Calculated properties

At the DFT-r2SCAN level, orthorhombic CaZrO3 (Pnma) shows a lattice thermal conductivity along a at 300 K by the Boltzmann equation in r2SCAN of 3.98 W/(m K), a lattice thermal conductivity along b at 300 K by the Boltzmann equation in r2SCAN of 4.58 W/(m K), a lattice thermal conductivity along c at 300 K by the Boltzmann equation in r2SCAN of 4.45 W/(m K), a free path beyond which half of the heat is carried at 300 K by the Boltzmann equation in r2SCAN of 25.5 nm, a mean lattice thermal conductivity with one isotope of each element at 300 K by the Boltzmann equation in r2SCAN of 4.37 W/(m K) and a share of the heat-carrying phonons' scattering that is by four-phonon collisions at 300 K by the Boltzmann equation in r2SCAN of 14.8 %. In the lab, it shows a thermal conductivity of 4.6 W/(m K) (commercial dielectric ceramic grade).

According to DFT-r2SCAN, KP (P212121) has a lattice thermal conductivity along a at 300 K by the Boltzmann equation in r2SCAN of 1.62 W/(m K), a lattice thermal conductivity along b at 300 K by the Boltzmann equation in r2SCAN of 0.82 W/(m K), a lattice thermal conductivity along c at 300 K by the Boltzmann equation in r2SCAN of 0.81 W/(m K), a free path beyond which half of the heat is carried at 300 K by the Boltzmann equation in r2SCAN of 7.1 nm, a mean lattice thermal conductivity with one isotope of each element at 300 K by the Boltzmann equation in r2SCAN of 1.08 W/(m K) and a share of the heat-carrying phonons' scattering that is by four-phonon collisions at 300 K by the Boltzmann equation in r2SCAN of 9.2 %.

According to r2SCAN+rVV10, SrCaMgP2 (Cmc21) has a lattice thermal conductivity along a at 300 K by the Boltzmann equation in r2SCAN of 4.48 W/(m K), a lattice thermal conductivity along b at 300 K by the Boltzmann equation in r2SCAN of 2.62 W/(m K), a lattice thermal conductivity along c at 300 K by the Boltzmann equation in r2SCAN of 3.36 W/(m K), a free path beyond which half of the heat is carried at 300 K by the Boltzmann equation in r2SCAN of 36.3 nm, a mean lattice thermal conductivity with one isotope of each element at 300 K by the Boltzmann equation in r2SCAN of 3.52 W/(m K) and a share of the heat-carrying phonons' scattering that is by four-phonon collisions at 300 K by the Boltzmann equation in r2SCAN of 4.4 %.

According to DFT-r2SCAN, ZnInAlTe4 (I-4) has a lattice thermal conductivity along a at 300 K by the Boltzmann equation in r2SCAN of 4.54 W/(m K), a lattice thermal conductivity along b at 300 K by the Boltzmann equation in r2SCAN of 4.54 W/(m K), a lattice thermal conductivity along c at 300 K by the Boltzmann equation in r2SCAN of 5.38 W/(m K), a free path beyond which half of the heat is carried at 300 K by the Boltzmann equation in r2SCAN of 107.2 nm, a mean lattice thermal conductivity with one isotope of each element at 300 K by the Boltzmann equation in r2SCAN of 4.90 W/(m K) and a share of the heat-carrying phonons' scattering that is by four-phonon collisions at 300 K by the Boltzmann equation in r2SCAN of 8.8 %.

At the DFT-r2SCAN level, CaAl9ZrO15(BO3) (P63/m) shows a lattice thermal conductivity along a at 300 K by the Boltzmann equation in r2SCAN of 5.43 W/(m K), a lattice thermal conductivity along b at 300 K by the Boltzmann equation in r2SCAN of 5.43 W/(m K), a lattice thermal conductivity along c at 300 K by the Boltzmann equation in r2SCAN of 8.46 W/(m K), a free path beyond which half of the heat is carried at 300 K by the Boltzmann equation in r2SCAN of 30.0 nm, a mean lattice thermal conductivity with one isotope of each element at 300 K by the Boltzmann equation in r2SCAN of 6.55 W/(m K) and a share of the heat-carrying phonons' scattering that is by four-phonon collisions at 300 K by the Boltzmann equation in r2SCAN of 3.8 %.

According to DFT-r2SCAN, Ho6WO12 (R-3) has a lattice thermal conductivity along a at 300 K by the Boltzmann equation in r2SCAN of 3.85 W/(m K), a lattice thermal conductivity along b at 300 K by the Boltzmann equation in r2SCAN of 3.85 W/(m K), a lattice thermal conductivity along c at 300 K by the Boltzmann equation in r2SCAN of 5.07 W/(m K), a free path beyond which half of the heat is carried at 300 K by the Boltzmann equation in r2SCAN of 51.0 nm, a mean lattice thermal conductivity with one isotope of each element at 300 K by the Boltzmann equation in r2SCAN of 4.26 W/(m K) and a share of the heat-carrying phonons' scattering that is by four-phonon collisions at 300 K by the Boltzmann equation in r2SCAN of 9.0 %.

According to r2SCAN+rVV10, SiSe2 (P-3m1) has a lattice thermal conductivity along a at 300 K by the Boltzmann equation in r2SCAN of 19.34 W/(m K), a lattice thermal conductivity along b at 300 K by the Boltzmann equation in r2SCAN of 19.34 W/(m K), a lattice thermal conductivity along c at 300 K by the Boltzmann equation in r2SCAN of 2.18 W/(m K), a free path beyond which half of the heat is carried at 300 K by the Boltzmann equation in r2SCAN of 36.4 nm, a mean lattice thermal conductivity with one isotope of each element at 300 K by the Boltzmann equation in r2SCAN of 14.06 W/(m K) and a share of the heat-carrying phonons' scattering that is by four-phonon collisions at 300 K by the Boltzmann equation in r2SCAN of 3.5 %.

According to DFT-r2SCAN, MgSeO3 (R-3) has a lattice thermal conductivity along a at 300 K by the Boltzmann equation in r2SCAN of 2.46 W/(m K), a lattice thermal conductivity along b at 300 K by the Boltzmann equation in r2SCAN of 2.46 W/(m K), a lattice thermal conductivity along c at 300 K by the Boltzmann equation in r2SCAN of 3.18 W/(m K), a free path beyond which half of the heat is carried at 300 K by the Boltzmann equation in r2SCAN of 32.2 nm, a mean lattice thermal conductivity with one isotope of each element at 300 K by the Boltzmann equation in r2SCAN of 2.71 W/(m K) and a share of the heat-carrying phonons' scattering that is by four-phonon collisions at 300 K by the Boltzmann equation in r2SCAN of 6.1 %.

At the DFT-r2SCAN level, Zn2SnSiP4 (I-4) shows a lattice thermal conductivity along a at 300 K by the Boltzmann equation in r2SCAN of 28.95 W/(m K), a lattice thermal conductivity along b at 300 K by the Boltzmann equation in r2SCAN of 28.95 W/(m K), a lattice thermal conductivity along c at 300 K by the Boltzmann equation in r2SCAN of 25.76 W/(m K), a free path beyond which half of the heat is carried at 300 K by the Boltzmann equation in r2SCAN of 500.0 nm, a mean lattice thermal conductivity with one isotope of each element at 300 K by the Boltzmann equation in r2SCAN of 29.40 W/(m K) and a share of the heat-carrying phonons' scattering that is by four-phonon collisions at 300 K by the Boltzmann equation in r2SCAN of 7.3 %.

According to DFT-r2SCAN, Ag2HgGeTe4 (I-4) (remark: without scattering by electrons) has a lattice thermal conductivity along a at 300 K by the Boltzmann equation in r2SCAN of 0.60 W/(m K), a lattice thermal conductivity along b at 300 K by the Boltzmann equation in r2SCAN of 0.60 W/(m K), a lattice thermal conductivity along c at 300 K by the Boltzmann equation in r2SCAN of 0.51 W/(m K), a mean lattice thermal conductivity with one isotope of each element at 300 K by the Boltzmann equation in r2SCAN of 0.58 W/(m K) and a lattice thermal conductivity in its best direction at 300 K by the Boltzmann equation in r2SCAN of 0.60 W/(m K).

According to DFT-r2SCAN, HfSnO4 (Cmmm) has a lattice thermal conductivity along a at 300 K by the Boltzmann equation in r2SCAN of 27.15 W/(m K), a lattice thermal conductivity along b at 300 K by the Boltzmann equation in r2SCAN of 25.40 W/(m K), a lattice thermal conductivity along c at 300 K by the Boltzmann equation in r2SCAN of 46.77 W/(m K), a free path beyond which half of the heat is carried at 300 K by the Boltzmann equation in r2SCAN of 76.1 nm, a mean lattice thermal conductivity with one isotope of each element at 300 K by the Boltzmann equation in r2SCAN of 33.73 W/(m K) and a share of the heat-carrying phonons' scattering that is by four-phonon collisions at 300 K by the Boltzmann equation in r2SCAN of 3.6 %.

According to r2SCAN+rVV10, Mg4ZnO5 (C2/m) has a lattice thermal conductivity along a at 300 K by the Boltzmann equation in r2SCAN of 16.85 W/(m K), a lattice thermal conductivity along b at 300 K by the Boltzmann equation in r2SCAN of 22.99 W/(m K), a lattice thermal conductivity along c at 300 K by the Boltzmann equation in r2SCAN of 15.04 W/(m K), a free path beyond which half of the heat is carried at 300 K by the Boltzmann equation in r2SCAN of 57.0 nm, a mean lattice thermal conductivity with one isotope of each element at 300 K by the Boltzmann equation in r2SCAN of 18.30 W/(m K) and a share of the heat-carrying phonons' scattering that is by four-phonon collisions at 300 K by the Boltzmann equation in r2SCAN of 7.4 %.

At the r2SCAN+rVV10 level, Li2InAlSe4 (I-4) shows a lattice thermal conductivity along a at 300 K by the Boltzmann equation in r2SCAN of 6.03 W/(m K), a lattice thermal conductivity along b at 300 K by the Boltzmann equation in r2SCAN of 6.03 W/(m K), a lattice thermal conductivity along c at 300 K by the Boltzmann equation in r2SCAN of 8.33 W/(m K), a free path beyond which half of the heat is carried at 300 K by the Boltzmann equation in r2SCAN of 104.3 nm, a mean lattice thermal conductivity with one isotope of each element at 300 K by the Boltzmann equation in r2SCAN of 6.99 W/(m K) and a share of the heat-carrying phonons' scattering that is by four-phonon collisions at 300 K by the Boltzmann equation in r2SCAN of 13.0 %.

At the r2SCAN+rVV10 level, AlS (P63/mmc) shows a lattice thermal conductivity along a at 300 K by the Boltzmann equation in r2SCAN of 57.30 W/(m K), a lattice thermal conductivity along b at 300 K by the Boltzmann equation in r2SCAN of 57.30 W/(m K), a free path beyond which half of the heat is carried at 300 K by the Boltzmann equation in r2SCAN of 114.1 nm, a mean lattice thermal conductivity with one isotope of each element at 300 K by the Boltzmann equation in r2SCAN of 40.05 W/(m K), a share of the heat-carrying phonons' scattering that is by four-phonon collisions at 300 K by the Boltzmann equation in r2SCAN of 11.1 % and a lattice thermal conductivity in its best direction at 300 K by the Boltzmann equation in r2SCAN of 57.30 W/(m K).

At the DFT-r2SCAN level, Ra2IrO5 (Pnma) (remark: without scattering by spins) shows a lattice thermal conductivity along a at 300 K by the Boltzmann equation in r2SCAN of 1.41 W/(m K), a lattice thermal conductivity along b at 300 K by the Boltzmann equation in r2SCAN of 2.36 W/(m K), a lattice thermal conductivity along c at 300 K by the Boltzmann equation in r2SCAN of 1.08 W/(m K), a mean lattice thermal conductivity with one isotope of each element at 300 K by the Boltzmann equation in r2SCAN of 1.62 W/(m K) and a lattice thermal conductivity in its best direction at 300 K by the Boltzmann equation in r2SCAN of 2.36 W/(m K).

According to DFT-r2SCAN, benitoite-type BaSnSi3O9 has a lattice thermal conductivity along a at 300 K by the Boltzmann equation in r2SCAN of 2.87 W/(m K), a lattice thermal conductivity along b at 300 K by the Boltzmann equation in r2SCAN of 2.87 W/(m K), a lattice thermal conductivity along c at 300 K by the Boltzmann equation in r2SCAN of 4.48 W/(m K), a free path beyond which half of the heat is carried at 300 K by the Boltzmann equation in r2SCAN of 32.9 nm, a mean lattice thermal conductivity with one isotope of each element at 300 K by the Boltzmann equation in r2SCAN of 3.45 W/(m K) and a share of the heat-carrying phonons' scattering that is by four-phonon collisions at 300 K by the Boltzmann equation in r2SCAN of 7.7 %.

According to DFT-r2SCAN, Cr4SiS8 (F-43m) (remark: without scattering by spins) has a lattice thermal conductivity along a at 300 K by the Boltzmann equation in r2SCAN of 13.44 W/(m K), a lattice thermal conductivity along b at 300 K by the Boltzmann equation in r2SCAN of 13.44 W/(m K), a lattice thermal conductivity along c at 300 K by the Boltzmann equation in r2SCAN of 13.44 W/(m K), a mean lattice thermal conductivity with one isotope of each element at 300 K by the Boltzmann equation in r2SCAN of 13.54 W/(m K) and a lattice thermal conductivity in its best direction at 300 K by the Boltzmann equation in r2SCAN of 13.44 W/(m K).

According to DFT-r2SCAN, LuSnSbO6 (P312) has a lattice thermal conductivity along a at 300 K by the Boltzmann equation in r2SCAN of 15.34 W/(m K), a lattice thermal conductivity along b at 300 K by the Boltzmann equation in r2SCAN of 15.34 W/(m K), a lattice thermal conductivity along c at 300 K by the Boltzmann equation in r2SCAN of 12.83 W/(m K), a free path beyond which half of the heat is carried at 300 K by the Boltzmann equation in r2SCAN of 77.6 nm, a mean lattice thermal conductivity with one isotope of each element at 300 K by the Boltzmann equation in r2SCAN of 14.63 W/(m K) and a share of the heat-carrying phonons' scattering that is by four-phonon collisions at 300 K by the Boltzmann equation in r2SCAN of 3.4 %.

According to DFT-r2SCAN, NaInSe2 (R-3m) has a lattice thermal conductivity along a at 300 K by the Boltzmann equation in r2SCAN of 2.31 W/(m K), a lattice thermal conductivity along b at 300 K by the Boltzmann equation in r2SCAN of 2.31 W/(m K), a lattice thermal conductivity along c at 300 K by the Boltzmann equation in r2SCAN of 1.13 W/(m K), a free path beyond which half of the heat is carried at 300 K by the Boltzmann equation in r2SCAN of 6.2 nm, a mean lattice thermal conductivity with one isotope of each element at 300 K by the Boltzmann equation in r2SCAN of 1.93 W/(m K) and a share of the heat-carrying phonons' scattering that is by four-phonon collisions at 300 K by the Boltzmann equation in r2SCAN of 12.5 %.

At the DFT-r2SCAN level, LiCuO (I4/mmm) shows a lattice thermal conductivity along a at 300 K by the Boltzmann equation in r2SCAN of 8.45 W/(m K), a lattice thermal conductivity along b at 300 K by the Boltzmann equation in r2SCAN of 8.45 W/(m K), a lattice thermal conductivity along c at 300 K by the Boltzmann equation in r2SCAN of 6.59 W/(m K), a free path beyond which half of the heat is carried at 300 K by the Boltzmann equation in r2SCAN of 48.6 nm, a mean lattice thermal conductivity with one isotope of each element at 300 K by the Boltzmann equation in r2SCAN of 7.94 W/(m K) and a share of the heat-carrying phonons' scattering that is by four-phonon collisions at 300 K by the Boltzmann equation in r2SCAN of 13.5 %.

At the DFT-r2SCAN level, LiGaSe2 (Pna21) shows a lattice thermal conductivity along a at 300 K by the Boltzmann equation in r2SCAN of 7.46 W/(m K), a lattice thermal conductivity along b at 300 K by the Boltzmann equation in r2SCAN of 7.11 W/(m K), a lattice thermal conductivity along c at 300 K by the Boltzmann equation in r2SCAN of 8.49 W/(m K), a free path beyond which half of the heat is carried at 300 K by the Boltzmann equation in r2SCAN of 129.1 nm, a mean lattice thermal conductivity with one isotope of each element at 300 K by the Boltzmann equation in r2SCAN of 7.94 W/(m K) and a share of the heat-carrying phonons' scattering that is by four-phonon collisions at 300 K by the Boltzmann equation in r2SCAN of 13.0 %.

According to DFT-r2SCAN, Zn4Ge2O7(O3) (Imm2) has a lattice thermal conductivity along a at 300 K by the Boltzmann equation in r2SCAN of 4.74 W/(m K), a lattice thermal conductivity along b at 300 K by the Boltzmann equation in r2SCAN of 4.52 W/(m K), a lattice thermal conductivity along c at 300 K by the Boltzmann equation in r2SCAN of 5.98 W/(m K), a free path beyond which half of the heat is carried at 300 K by the Boltzmann equation in r2SCAN of 61.0 nm, a mean lattice thermal conductivity with one isotope of each element at 300 K by the Boltzmann equation in r2SCAN of 5.13 W/(m K) and a share of the heat-carrying phonons' scattering that is by four-phonon collisions at 300 K by the Boltzmann equation in r2SCAN of 21.4 %.

According to DFT-r2SCAN, RuMo2Se4 (P-1) has a lattice thermal conductivity along a at 300 K by the Boltzmann equation in r2SCAN of 9.72 W/(m K), a lattice thermal conductivity along b at 300 K by the Boltzmann equation in r2SCAN of 9.64 W/(m K), a lattice thermal conductivity along c at 300 K by the Boltzmann equation in r2SCAN of 8.40 W/(m K), a free path beyond which half of the heat is carried at 300 K by the Boltzmann equation in r2SCAN of 157.7 nm, a mean lattice thermal conductivity with one isotope of each element at 300 K by the Boltzmann equation in r2SCAN of 9.44 W/(m K) and a share of the heat-carrying phonons' scattering that is by four-phonon collisions at 300 K by the Boltzmann equation in r2SCAN of 1.7 %.

According to DFT-r2SCAN, Ba2Zn2Sb2O (P63/mmc) has a lattice thermal conductivity along a at 300 K by the Boltzmann equation in r2SCAN of 3.19 W/(m K), a lattice thermal conductivity along b at 300 K by the Boltzmann equation in r2SCAN of 3.19 W/(m K), a lattice thermal conductivity along c at 300 K by the Boltzmann equation in r2SCAN of 2.32 W/(m K), a free path beyond which half of the heat is carried at 300 K by the Boltzmann equation in r2SCAN of 19.7 nm, a mean lattice thermal conductivity with one isotope of each element at 300 K by the Boltzmann equation in r2SCAN of 2.94 W/(m K) and a share of the heat-carrying phonons' scattering that is by four-phonon collisions at 300 K by the Boltzmann equation in r2SCAN of 7.5 %.

According to DFT-r2SCAN, In6IrO12 (R-3) (remark: without scattering by spins) has a lattice thermal conductivity along a at 300 K by the Boltzmann equation in r2SCAN of 3.36 W/(m K), a lattice thermal conductivity along b at 300 K by the Boltzmann equation in r2SCAN of 3.36 W/(m K), a lattice thermal conductivity along c at 300 K by the Boltzmann equation in r2SCAN of 4.64 W/(m K), a mean lattice thermal conductivity with one isotope of each element at 300 K by the Boltzmann equation in r2SCAN of 3.79 W/(m K) and a lattice thermal conductivity in its best direction at 300 K by the Boltzmann equation in r2SCAN of 4.64 W/(m K).

At the DFT-r2SCAN level, BaCeN2 (P63/mmc) shows a lattice thermal conductivity along a at 300 K by the Boltzmann equation in r2SCAN of 2.91 W/(m K), a lattice thermal conductivity along b at 300 K by the Boltzmann equation in r2SCAN of 2.91 W/(m K), a lattice thermal conductivity along c at 300 K by the Boltzmann equation in r2SCAN of 3.14 W/(m K), a free path beyond which half of the heat is carried at 300 K by the Boltzmann equation in r2SCAN of 7.1 nm, a mean lattice thermal conductivity with one isotope of each element at 300 K by the Boltzmann equation in r2SCAN of 2.99 W/(m K) and a share of the heat-carrying phonons' scattering that is by four-phonon collisions at 300 K by the Boltzmann equation in r2SCAN of 9.0 %.

According to DFT-r2SCAN, TlAs (F-43m) (remark: without scattering by electrons; metallic, and in good metals electrons carry most of the heat; the lattice part leaves out scattering by electrons, so may be too high) has a lattice thermal conductivity along a at 300 K by the Boltzmann equation in r2SCAN of 9.57 W/(m K), a lattice thermal conductivity along b at 300 K by the Boltzmann equation in r2SCAN of 9.57 W/(m K), a lattice thermal conductivity along c at 300 K by the Boltzmann equation in r2SCAN of 9.57 W/(m K), a mean lattice thermal conductivity with one isotope of each element at 300 K by the Boltzmann equation in r2SCAN of 9.61 W/(m K) and a lattice thermal conductivity in its best direction at 300 K by the Boltzmann equation in r2SCAN of 9.57 W/(m K).

According to DFT-r2SCAN, famatinite-type Cu3AsSe4 (remark: without scattering by electrons) has a lattice thermal conductivity along a at 300 K by the Boltzmann equation in r2SCAN of 4.50 W/(m K), a lattice thermal conductivity along b at 300 K by the Boltzmann equation in r2SCAN of 4.50 W/(m K), a lattice thermal conductivity along c at 300 K by the Boltzmann equation in r2SCAN of 3.64 W/(m K), a mean lattice thermal conductivity with one isotope of each element at 300 K by the Boltzmann equation in r2SCAN of 4.24 W/(m K) and a lattice thermal conductivity in its best direction at 300 K by the Boltzmann equation in r2SCAN of 4.50 W/(m K). When it is measured, the thermal conductivity is 1.9 W/(m K) (300 K).

At the DFT-r2SCAN level, ZrVF6 (Fm-3m) (remark: without scattering by spins) shows a lattice thermal conductivity along a at 300 K by the Boltzmann equation in r2SCAN of 3.76 W/(m K), a lattice thermal conductivity along b at 300 K by the Boltzmann equation in r2SCAN of 3.76 W/(m K), a lattice thermal conductivity along c at 300 K by the Boltzmann equation in r2SCAN of 3.76 W/(m K), a mean lattice thermal conductivity with one isotope of each element at 300 K by the Boltzmann equation in r2SCAN of 3.76 W/(m K) and a lattice thermal conductivity in its best direction at 300 K by the Boltzmann equation in r2SCAN of 3.76 W/(m K).

At the DFT-r2SCAN level, Mg2ZnS3 (Cc) shows a lattice thermal conductivity along a at 300 K by the Boltzmann equation in r2SCAN of 13.51 W/(m K), a lattice thermal conductivity along b at 300 K by the Boltzmann equation in r2SCAN of 11.64 W/(m K), a lattice thermal conductivity along c at 300 K by the Boltzmann equation in r2SCAN of 13.68 W/(m K), a free path beyond which half of the heat is carried at 300 K by the Boltzmann equation in r2SCAN of 112.6 nm, a mean lattice thermal conductivity with one isotope of each element at 300 K by the Boltzmann equation in r2SCAN of 13.29 W/(m K) and a share of the heat-carrying phonons' scattering that is by four-phonon collisions at 300 K by the Boltzmann equation in r2SCAN of 8.0 %.

At the r2SCAN+rVV10 level, Cu2CdSnS4 (Pmn21) shows a lattice thermal conductivity along a at 300 K by the Boltzmann equation in r2SCAN of 6.19 W/(m K), a lattice thermal conductivity along b at 300 K by the Boltzmann equation in r2SCAN of 4.75 W/(m K), a lattice thermal conductivity along c at 300 K by the Boltzmann equation in r2SCAN of 5.72 W/(m K), a free path beyond which half of the heat is carried at 300 K by the Boltzmann equation in r2SCAN of 119.0 nm, a mean lattice thermal conductivity with one isotope of each element at 300 K by the Boltzmann equation in r2SCAN of 5.64 W/(m K) and a share of the heat-carrying phonons' scattering that is by four-phonon collisions at 300 K by the Boltzmann equation in r2SCAN of 23.2 %.

At the DFT-r2SCAN level, calcite-type GaBO3 (R-3c) shows a lattice thermal conductivity along a at 300 K by the Boltzmann equation in r2SCAN of 16.91 W/(m K), a lattice thermal conductivity along b at 300 K by the Boltzmann equation in r2SCAN of 16.91 W/(m K), a lattice thermal conductivity along c at 300 K by the Boltzmann equation in r2SCAN of 17.51 W/(m K), a free path beyond which half of the heat is carried at 300 K by the Boltzmann equation in r2SCAN of 38.9 nm, a mean lattice thermal conductivity with one isotope of each element at 300 K by the Boltzmann equation in r2SCAN of 17.45 W/(m K) and a share of the heat-carrying phonons' scattering that is by four-phonon collisions at 300 K by the Boltzmann equation in r2SCAN of 2.9 %.